(101)-oriented alpha-cristobalite SiO2 with a silanol number of 4.9 OH/nm2 (all single silanols), reaction O-AlMe(OiPr)* + NH2 → O-AlMe(OCMe2)* + NH3 (hydrogen abstraction by a radical; following O-H* + AlMe2(OiPr) → O-AlMe(OiPr)* + CH4; the grafted Al is bonded to one O and one OH of the surface), computational cell spanning 1.63 nm^2 by r2SCAN+rVV10 (remark: the saddle may be that of another motion; so low a frequency is only rough) => TS imaginary frequency (lower bound) 102 1/cm